{"compound": "Si2Cl6* → SiCl2SiCl3* + Cl* on the Si/Ti-terminated C54-TiSi2(131) surface (lattice parameters a < b < c)", "method": "harmonic transition-state theory on RPBE//rev-vdW-DF2", "remark": "the saddle is mainly another motion than the bond's breaking; the reactant is unbound in this method, so this means little", "log10 of the forward rate constant in s⁻¹ (200 °C)": 9.6, "log10 of the forward rate constant in s⁻¹ (300 °C)": 10.1, "log10 of the forward rate constant in s⁻¹ (400 °C)": 10.4}
{"compound": "bixbyite In2O3", "space_group": "Ia-3", "system": "Hf on In's site next to interstitial F, in its lowest form at each charge", "method": "DFT-HSE06", "remark": "not checked against measurements", "relaxation volume (charge 0) [Å³]": 4.9, "slope of the formation energy with tensile biaxial strain in the (001) plane (charge 0, minimum over orientations) [meV/%]": -59, "slope of the formation energy with tensile biaxial strain in the (001) plane (charge 0, maximum over orientations) [meV/%]": -49, "slope of the formation energy with tensile strain under uniaxial stress along [110] (charge 0, minimum over orientations) [meV/%]": -42, "slope of the formation energy with tensile strain under uniaxial stress along [110] (charge 0, maximum over orientations) [meV/%]": 4}
{"compound": "bare GaN(10-10) surface", "system": "Hf atom (bonded to 4 Cl, and to 2 N of the surface) of intact adsorbed HfCl4, coverage 1.01 per nm²", "method": "PBEsol ΔSCF on r2SCAN+rVV10 geometries", "remark": "not checked against measurements; less sure, as electrons probably drifted into a level that the hole pulls down; less sure for a transition metal in a compound", "core-level Hf 4f7/2 binding-energy shift (relative to Hf bonded to 4 Cl in gaseous HfCl4) [eV]": -1.99}
{"compound": "low-density non-crystalline InGaZnO4 (mass density 4.75 g/cm³)", "system": "O atom (neighbours Ga at 1.81 Å (which has 4 O), In at 2.09 Å (5 O), Zn at 2.18 Å (5 O), In at 2.41 Å (5 O)), defect-free, quenched sample 8, 1 eV broadening, energy scale calibrated to ZnO's measured peak", "method": "LAK with a full core hole on r2SCAN geometries", "remark": "not checked against measurements; a learned potential made the glass", "peak cross-section of the O K-edge absorption (1st of 3 peaks) [Mb]": 0.95, "peak cross-section of the O K-edge absorption (2nd of 3 peaks) [Mb]": 0.72, "peak cross-section of the O K-edge absorption (3rd of 3 peaks) [Mb]": 0.64}
{"compound": "Ag(111) surface carrying 1.2 adsorbed oxygen atoms per nm², with no termination before adsorption", "system": "reaction 1/2 O2(g) → O(surface), 0.86 nm² cell", "method": "r2SCAN+rVV10", "remark": "this method missed its lab check", "mean reaction energy (from zero up to this coverage) [eV]": -0.66}
{"compound": "amorphous Ga-Zn oxide (Ga:Zn = 2:1)", "system": "O atom (bonded to 1 Ga and 2 Zn at 1.81 to 2.04 Å), defect-free, quenched sample 7", "method": "DFT-r2SCAN", "remark": "such values missed their lab check; a learned potential made the glass; the sign means little, as η is near 1", "quadrupole coupling C_Q of ¹⁷O [MHz]": 3.40, "field-gradient asymmetry η": 0.94}
{"compound": "bare monoclinic ZrO2(-111)", "system": "O atom (in C9H21O3Ti; bonded to C and Ti, and to Zr of the surface; one of 2 alike) of reacted Ti(OiPr)4 (split into C9H21O3Ti (on O and Zr) and C3H7O (on Zr)), coverage 0.56 per nm²", "method": "r2SCAN ΔSCF on r2SCAN+rVV10 geometries", "remark": "its lab check passed, but had no case like this; other products may be lower", "core-level O 1s binding energy (from the vacuum level of the adsorbate-free surface, calibrated to one measured line) [eV]": 536.69, "core-level O 1s binding-energy shift (relative to the substrate's own line) [eV]": 1.54, "initial-state part of the O 1s shift (relative to the substrate's own line) [eV]": 0.99, "final-state (screening) part of the O 1s shift (relative to the substrate's own line) [eV]": 0.55}
{"compound": "Ge(100)-2×1 surface saturated with H–Ge–Ge–OH dimers, all oriented the same way within a row", "system": "surface O atom (bonded to Ge, and to Al of the adsorbate; level with the adsorbate-free surface's top heavy atom) beside the adsorbed product of the step O-H* + AlMe2(OiPr) → O-AlMe(OiPr)* + CH4, coverage 0.78 per nm²", "method": "HSE06 ΔSCF on r2SCAN+rVV10 geometries", "remark": "its lab check passed, but had no case like this; the product may have lower forms", "core-level O 1s binding energy (from the vacuum level of the adsorbate-free surface, calibrated to one measured line) [eV]": 534.39}
{"compound": "amorphous 1:3:6 indium-gallium-zinc oxide", "system": "O atom (bonded to 2 Ga and 1 Zn; 3.02 Å from the defect) at an O vacancy with one H 2.3 Å away (charge -1; as H on metal; the missing O was bonded to 1 Ga and 3 Zn; the metals nearest to the vacant site are Ga at 1.5 Å, Zn at 1.7 Å, Zn at 1.7 Å, Zn at 2.6 Å and In at 3.4 Å)", "method": "DFT-r2SCAN", "remark": "such values missed their lab check; a learned potential made the glass; metals trap two of the electrons, and in HSE06 such forms are almost never as stable as charge +1", "quadrupole coupling C_Q of ¹⁷O [MHz]": 4.62, "field-gradient asymmetry η": 0.48}
{"compound": "amorphous Ga2O3 (a-Ga2O3)", "system": "O atom (bonded to 3 Ga; 2.42 Å from the defect) at an O vacancy (charge +2; the missing O was bonded to 3 Ga; nearest metals Ga at 1.6 Å, Ga at 2.1 Å, Ga at 2.2 Å, Ga at 3.1 Å and Ga at 3.3 Å)", "method": "LAK on r2SCAN geometries", "remark": "such values missed their lab check; a learned potential made the glass; includes a lasting rearrangement of the glass", "quadrupole coupling C_Q of ¹⁷O [MHz]": 5.26}
{"compound": "ordered Hf0.5Zr0.5O2", "space_group": "Pc", "system": "S replacing O (S_O), polar orthorhombic phase, Hf and Zr in alternate (001) planes, charge -1, spin 1/2, on the O site with 1 Hf and 2 Zr at a mean 2.11 Å, about C1 symmetry, nucleus: Zr with 7 O at 2.01 to 2.34 Å, 3.83 Å from the atom with the most spin", "method": "DFT-HSE06", "net spin on the atom (in its Voronoi cell) [electrons]": 0.022, "net s spin on the atom (in its PAW sphere) [electrons]": 0.002, "net d spin on the atom (in its PAW sphere) [electrons]": 0.017}
{"compound": "pristine (0001) facet of α-phase Al2O3", "system": "C atom (in C2H6ClSi; bonded to 3 H and Si; C-Si 1.83 Å) of reacted SiMe2Cl2 (split into C2H6ClSi (on O) and Cl (on Al)), coverage 0.73 per nm²", "method": "r2SCAN+rVV10", "remark": "other products may be lower", "bond length C-H [Å]": 1.09, "height above the adsorbate-free surface's top heavy atom [Å]": 2.6}
{"compound": "amorphous Ga-Zn-O with Ga:Zn = 1:5", "system": "O atom (bonded to 1 Ga and 2 Zn; 3.67 Å from the defect) at an O vacancy (charge +2; the missing O was bonded to 2 Ga and 1 Zn; nearest metals Ga at 1.9 Å, Zn at 2.2 Å, Zn at 3.3 Å, Zn at 3.5 Å and Zn at 3.5 Å)", "method": "LAK on r2SCAN geometries", "remark": "such values missed their lab check; a learned potential made the glass; includes a lasting rearrangement of the glass", "quadrupole coupling C_Q of ¹⁷O [MHz]": 4.88}
{"compound": "niobium-doped 2H-MoTe2 (P63/mmc) at a doping level of 2.6×10²⁰ atoms/cm³ (2% Mo-site substitution)", "system": "bulk layered crystal, periodic array of neutral dopants, at the undoped r2SCAN+rVV10 lattice, no spin-orbit coupling", "method": "TASK on r2SCAN+rVV10 geometries", "remark": "not checked against measurements; the sampled k-points may miss some valleys", "Fermi level below the valence band edge [eV]": 0.077, "Fermi level below the conduction band edge [eV]": 1.142}
{"compound": "hydroxylated monoclinic HfO2(-111), with 2.3 terminal OH and 2.3 bridging OH per nm²", "system": "surface Hf atom (bonded to 6 O, and to N of the adsorbate; 1.5 Å below the adsorbate-free surface's top heavy atom; one of 2 alike) beside the adsorbed product of the step O-H* + W(NtBu)2(NMe2)2 → O-W(NtBu)2(NMe2)* + HNMe2, coverage 0.76 per nm²", "method": "HSE06 ΔSCF on r2SCAN+rVV10 geometries", "remark": "its lab check passed, but had no case like this; the product may have lower forms; less sure for a transition metal in a compound", "core-level Hf 4f7/2 binding-energy shift (relative to the substrate's own line) [eV]": 0.02}
{"compound": "hydroxylated (0001) surface of α-quartz SiO2 with 9.7 geminal Si-OH groups per nm²", "system": "etch step (*O)SiF3 + PF3(g) → *OPF2 + SiF4(g) (PF3 breaking the last Si-O back bond; once the site has reacted with 1 HF), 1.44 nm² cell", "method": "RPBE//r2SCAN+rVV10", "remark": "not checked against measurements; a better way to the gas may need less", "desorption energy of the gaseous product [eV]": -0.13}